Crystal & Symmetry & Functional & Remark & Result \\
\hline
Ca2AlTaO6 & P4/mmm & r2SCAN+D3(BJ) & - & hole mass (harmonic mean over directions) 1.222 m_e \\
Ca1 O6 Pb2 Te1 & Fm-3m, No. 225 & GGA-PBE & doubtful & hole mass (harmonic mean over directions) 1.878 m_e \\
Ge1 Sn1 & F-43m, No. 216 & GFN1-xTB (tight binding) & - & volume 28.3 Å³/atom \\
Sr3HfVO7 & I4mm & GGA-PBEsol & - & volume 13.4 Å³/atom \\